Simulation summary

Task: estimate the PBEsol result for a neutral P vacancy (site 2 of 2) in LaYP2O8 (space group I-4m2) (36-atom cell, from the pure elements).
Answer: formation energy 16.40 eV